DFT results

r2SCAN+rVV10 predicts that the reaction [C7H8N]* + MoCl5 → Cl* + [C7H8N]MoCl4 at a full inhibitor layer of p-toluidine (bound by toluidine → C7H8N* + ½ H2; 5.6 per nm²) on bare TiN(100) surface (1.78 nm² surface unit cell) (remark: not checked against measurements; from a constrained structure, not a true saddle) has an E$_{TS}$ relative to the separated reactants of 6.68 eV.
transition-state theory on optB88-vdW//r2SCAN+rVV10 predicts that the reaction O-H* + MoO2Cl2 → O-MoO2Cl* + HCl at a full inhibitor layer of butylphosphonic acid (bound by BuPO3H2 + OH* → PC4H10O3* + H2O; 1.4 per nm²), less one molecule per cell, on amorphous WO$_3$ with an OH density of 4.1 nm⁻², as a model of native W oxide (in-plane cell area 1.46 nm², pressure of the gas 10 Pa) (remark: not checked against measurements; a lower path may exist; from a constrained structure, not a true saddle; one patch of a glass that a learned potential made; the constraint may raise the top; with estimated vibrations) has a log10 of the net turnover frequency in s⁻¹ at 250 °C, neglecting competing reactions of 1.0, a log10 of the net turnover frequency in s⁻¹ at 400 °C, neglecting competing reactions of 0.6 and a log10 of the net turnover frequency in s⁻¹ at 550 °C, neglecting competing reactions of 0.4.
rev-vdW-DF2//r2SCAN+rVV10 gives bis(acetylacetonato)dicarbonylruthenium adsorbed on a full inhibitor layer of butanethiol (bound by BuSH → C4H9S* + ½ H2; 6.1 per nm²) on bare Cu(111) (1.48 nm² cell) (remark: not checked against measurements) a molecular adsorption energy (negative if bound) of -0.36 eV.
transition-state theory on optB88-vdW//r2SCAN+rVV10 gives the reaction [C6H6N]* + HfCl4 → Cl* + [C6H6N]HfCl3 at a full inhibitor layer of aniline (bound by aniline + OH* → C6H6N* + H2O; 4.6 per nm²) on hydroxylated monoclinic HfO2(-111), with 2.3 terminal OH and 2.3 bridging OH per nm² (1.31 nm² cell, gas at 10 Pa) (remark: not checked against measurements; a higher saddle may lie on the way; an unconfirmed saddle; with estimated vibrations) a log10 of the net turnover frequency in s⁻¹ at 150 °C, neglecting competing reactions of -32.5, a log10 of the net turnover frequency in s⁻¹ at 250 °C, neglecting competing reactions of -26.6 and a log10 of the net turnover frequency in s⁻¹ at 350 °C, neglecting competing reactions of -22.5.
transition-state theory on rev-vdW-DF2//r2SCAN+rVV10 predicts that the reaction O-H* + MoO2Cl2 → O-MoO2Cl* + HCl at a full inhibitor layer of bis(dimethylamino)dimethylsilane (bound by SiMe2(NMe2)2 + H* → SiC4H12N* + C2H7N; 2.0 per nm²) on amorphous MoO3 with 4.1 OH per nm² (a model of molybdenum's native oxide) (1.46 nm² cell, gas at 10 Pa) (remark: not checked against measurements; from a constrained structure, not a true saddle; one patch of a glass that a learned potential made; with estimated vibrations) has an Arrhenius activation energy of the reaction from the adsorbed state at 400 °C of 0.79 eV, a decadic logarithm of the rate coefficient in s⁻¹ for reaction out of the adsorbed state at 400 °C of 7.3, a log k$_b$ (base 10, backward reaction, s⁻¹) at 400 °C of 10.4 and a log10 of the reaction probability at 400 °C of -6.5.
r2SCAN+rVV10 gives the reaction C3H9Si* + H2O → C3H10OSi + H* at a full inhibitor layer of (dimethylamino)trimethylsilane (bound by SiMe3(NMe2) + H* → SiC3H9* + C2H7N; 2.8 per nm²) on native oxide of Co metal (wurtzite CoO(0001) model, 5.7 bridging OH groups per nm²) (1.40 nm² surface unit cell) (remark: this method missed its lab check on layers' densities and losses; a higher saddle may lie on the way; a lower path may exist; includes a rearrangement of the surface; the saddle covers only part of the step) a reaction barrier from the adsorbed state of 1.38 eV.
transition-state theory on optB88-vdW//r2SCAN+rVV10 gives bis(ethylcyclopentadienyl)ruthenium adsorbed on a full inhibitor layer of aniline (bound by aniline → C6H6N* + ½ H2; 3.9 per nm²), less one molecule per cell, on Mo(110), with half a layer of O in threefold hollows (2×1) (1.82 nm² cell, gas at 10 Pa) (remark: not checked against measurements; with estimated vibrations) a log10(equilibrium coverage) of the molecularly adsorbed species at 250 °C, as a fraction of sites and with reactions neglected of -5.8.
r2SCAN+rVV10 gives the reaction O-H* + Co(iPr-amd)2 → O-Co(iPr-amd)* + HiPr-amd (Co(iPr-amd)2 = bis(N,N'-diisopropylacetamidinato)cobalt) at a full inhibitor layer of (dimethylamino)trimethylsilane (bound by SiMe3(NMe2) + H* → SiC3H9* + C2H7N; 2.8 per nm²), less one molecule per cell, on amorphous SiO2 with 4.1 OH per nm² (1.45 nm² cell) (remark: not checked against measurements; one patch of a glass that a learned potential made; the slab has a lower form) an E$_{TS}$ relative to the separated reactants of -0.44 eV, a reaction barrier from the adsorbed state of 0.38 eV, a ΔE$_{TS}$ = E$_{TS}$(with inhibitor) − E$_{TS}$(without inhibitor), best site on each surface of 0.56 eV, a ΔE$_{rxn}$ (separated reactants → adsorbed products) of -1.20 eV and a ΔE, separated reactants → separated products of -0.01 eV.
transition-state theory on r2SCAN+rVV10 gives the reaction HfCp2Cl2 → C10H9Cl2Hf* + H* (by C-H scission; HfCp2Cl2 = dichlorobis(cyclopentadienyl)hafnium) on clean (0001) facet of Co (in-plane cell area 0.84 nm², pressure of the gas 10 Pa) (remark: this method missed its lab check on sticking probabilities; assumes that the H is carried off; crowded by its periodic images; the adsorbed molecule has a nearly broken bond; with estimated vibrations) a log10 of the net turnover frequency in s⁻¹ at 150 °C, neglecting competing reactions of 4.0, a log10 of the net turnover frequency in s⁻¹ at 250 °C, neglecting competing reactions of 4.1, a log10 of the net turnover frequency in s⁻¹ at 350 °C, neglecting competing reactions of 4.0 and a log10 of the net turnover frequency in s⁻¹ at 450 °C, neglecting competing reactions of 4.0.
optB88-vdW//r2SCAN+rVV10 predicts that the reaction Ru(tmm)(CO)3 → Ru(tmm)(CO)2* + CO (Ru(tmm)(CO)3 = tricarbonyl(trimethylenemethane)ruthenium) at a full inhibitor layer of pinacolborane (bound by HBpin + H* → BC6H12O2* + H2; 1.7 per nm²) on amorphous Si$_3$N$_4$, surface groups: 4.3 NH$_2$/nm² + 4.3 NH/nm² (1.16 nm² surface unit cell) (remark: not checked against measurements; from a constrained structure, not a true saddle; its edge-sharing tetrahedra may be unusually reactive; one patch of a glass that a learned potential made; the constraint may raise the top; the slab has a lower form) has an E$_{TS}$ relative to the separated reactants of 2.27 eV, a reaction barrier from the adsorbed state of 3.03 eV and a ΔE$_{TS}$ = E$_{TS}$(with inhibitor) − E$_{TS}$(without inhibitor), best site on each surface of 1.57 eV.
transition-state theory on optB88-vdW//r2SCAN+rVV10 predicts that dimethylbis(methylcyclopentadienyl)hafnium adsorbed on a full inhibitor layer of aniline (bound by aniline → C6H6N* + ½ H2; 2.7 per nm²), less one molecule per cell, on clean (110) facet of W (1.48 nm² surface unit cell) (remark: not checked against measurements; with estimated vibrations) has an Arrhenius activation energy of molecular desorption at 250 °C of 1.16 eV, a base-10 logarithm of the rate constant for desorption of the intact molecule in s⁻¹ at 150 °C of 4.5, a base-10 logarithm of the rate constant for desorption of the intact molecule in s⁻¹ at 250 °C of 7.2 and a base-10 logarithm of the rate constant for desorption of the intact molecule in s⁻¹ at 350 °C of 9.0.
ωB97M-V//r2SCAN+rVV10 predicts that the reaction Si-H* + Hf(NEtMe)4 → Si-Hf(NEtMe)3* + HNEtMe (Hf(NEtMe)4 = tetrakis(ethylmethylamido)hafnium) on Si(100)-(2×1), with one NH2 and one H on each dimer, and every NH2 on the same side of the row (1.18 nm² cell) (remark: r2SCAN+rVV10 missed its lab check on barriers; a lower path may exist; crowded by its periodic images) has a reaction barrier from the adsorbed state of 1.40 eV and an E$_{TS}$ relative to the separated reactants of 0.28 eV.
transition-state theory on r2SCAN+rVV10 predicts that the reaction Ru(EtCp)2 → C14H17Ru* + H* (by C-H scission, with the H going to the surface's N; Ru(EtCp)2 = bis(ethylcyclopentadienyl)ruthenium) on bare tetragonal W$_2$N(001), β-Mo$_2$N-type (in-plane cell area 1.46 nm², pressure of the gas 10 Pa) (remark: this method missed its lab check on sticking probabilities; crowded by its periodic images; the adsorbed molecule has a nearly broken bond; the slab has a lower form; with estimated vibrations) has a log10(ν / s⁻¹) of the reaction out of the adsorbed state at 250 °C of 13.3 and a decadic logarithm of the rate coefficient in s⁻¹ for reaction out of the adsorbed state at 250 °C of -3.7.
r2SCAN+rVV10 gives HfCl4 adsorbed on a full inhibitor layer of butanal (bound by butanal → C4H7O* + ½ H2; 5.4 per nm²), less one molecule per cell, on clean (111) facet of Pt (1.67 nm² surface unit cell) (remark: not checked against measurements; the reference layer relaxed to a lower form) a molecular adsorption energy (negative if bound) of -1.40 eV.
transition-state theory on optB88-vdW//r2SCAN+rVV10 (no better than guessing on published processes) gives the initial uptake of (cyclopentadienyl)tris(dimethylamido)hafnium with no inhibitor on bare Cu(111) versus hydroxylated monoclinic HfO2(-111), with 2.3 terminal OH and 2.3 bridging OH per nm² (precursor supplied at 10 Pa) (remark: r2SCAN+rVV10 missed its lab check on sticking probabilities; first steps on ideal surfaces, not a film's selectivity; this approach missed its lab check on selectivity; uptake on Cu(111) may be too high) a log10 of the uptake rate on Cu(111) over that on crystalline HfO2 (150 °C) of -0.1, a log10 of the uptake rate on Cu(111) over that on crystalline HfO2 (250 °C) of -0.8 and a log10 of the uptake rate on Cu(111) over that on crystalline HfO2 (350 °C) of -1.6.
optB88-vdW//r2SCAN+rVV10 gives the reaction Mo(PhEt)2 → Mo(PhEt)* + PhEt (Mo(PhEt)2 = bis(ethylbenzene)molybdenum) on 4H-SiC(0001), with one H on each top Si atom (0.98 nm² cell) (remark: not checked against measurements; a structure isn't fully relaxed; on the hexagonally stacked one of this polytype's two terraces; the gaseous product is hardly bound there) a ΔE$_{rxn}$ (separated reactants → adsorbed products) of 0.80 eV.
rev-vdW-DF2//r2SCAN+rVV10 predicts that the reaction Ru(dmpd)* + H2 → RuH* + Hdmpd on Cu2O(100) with 5.6 bridging OH per nm² (a model of copper's native oxide), carrying the product of O-H* + Ru(dmpd)2 → O-Ru(dmpd)* + Hdmpd (1.43 nm² cell) (remark: not checked against measurements; the precursor's own reaction is doubtful; the reference surface relaxed to a lower form) has a ΔE$_{rxn}$ (separated reactants → adsorbed products) of -0.15 eV, a ΔE, separated reactants → separated products of 2.49 eV, a ΔE, separated reactants → separated products, annealed surface of 1.80 eV and a by-product desorption energy of 2.64 eV.
transition-state theory on optB88-vdW//r2SCAN+rVV10 predicts that the reaction MoO2Cl2 → MoO2Cl* + Cl* at a full inhibitor layer of (dimethylamino)trimethylsilane (bound by SiMe3(NMe2) → SiC5H14N* + ½ H2; 1.9 per nm²) on bare cubic TaN(100), distorted (in-plane cell area 1.54 nm², pressure of the gas 10 Pa) (remark: not checked against measurements; an unconfirmed saddle; its electronic state is in doubt; the ideal slab's distortion is peculiar to this cell; the product can fall back, so it assumes a further step that takes 1 s; with estimated vibrations) has a log10 of the net turnover frequency in s⁻¹ at 250 °C, neglecting competing reactions of 2.3, a log10 of the net turnover frequency in s⁻¹ at 400 °C, neglecting competing reactions of 2.0 and a log10 of the net turnover frequency in s⁻¹ at 550 °C, neglecting competing reactions of 1.8.
transition-state theory on optB88-vdW//r2SCAN+rVV10 (no better than guessing on published processes) gives the initial uptake of bis(ethylbenzene)molybdenum with no inhibitor on bare Mo(110) versus amorphous HfO2 with 6.7 OH per nm² (precursor at 10 Pa) (remark: r2SCAN+rVV10 missed its lab check on sticking probabilities; first steps on ideal surfaces, not a film's selectivity; one patch of a glass that a learned potential made; the limits are for a further step that takes 1 s or no time; this approach missed its lab check on selectivity; uptake on HfO2 may be too low; uptake on Mo(110) may be too high) a log10 uptake-rate ratio, Mo(110) over HfO$_2$, at 150 °C (lower bound) of 0.0, a log10 uptake-rate ratio, Mo(110) over HfO$_2$, at 250 °C (lower bound) of 5.8, a log10 uptake-rate ratio, Mo(110) over HfO$_2$, at 350 °C (lower bound) of 5.8, an upper limit of log10(R_Mo(110)/R_HfO$_2$) for uptake at 150 °C of 6.9, an upper limit of log10(R_Mo(110)/R_HfO$_2$) for uptake at 250 °C of 9.4 and an upper limit of log10(R_Mo(110)/R_HfO$_2$) for uptake at 350 °C of 10.8.
r2SCAN+rVV10 gives H2 adsorbed on a full inhibitor layer of 1-hexyne (bound by BuCCH → C6H9* + ½ H2; 6.3 per nm²) on bare Ru(0001) (1.57 nm² cell) a shortest H_mol···H_surf contact of 2.62 Å and a net molecular charge in the adsorbed state (Bader partitioning) of 0.00 e.
transition-state theory on optB88-vdW//r2SCAN+rVV10 predicts that the reaction Ru(cymene)(chd·H)* + H2 → RuH(cymene)* + chd·H2 on hydroxylated monoclinic ZrO2(-111), with 4.5 bridging OH per nm², carrying the product of O-H* + Ru(cymene)(chd) → O-Ru(cymene)(chd·H)* (in-plane cell area 1.33 nm², pressure of the gas 10 Pa) (remark: not checked against measurements; a lower path may exist) has an Arrhenius activation energy of the reaction from the adsorbed state at 250 °C of 0.74 eV, a decadic logarithm of the rate coefficient in s⁻¹ for reaction out of the adsorbed state at 250 °C of 5.5, a log k$_b$ (base 10, backward reaction, s⁻¹) at 250 °C of 12.2 and a log10 of the reaction probability at 250 °C of -12.5.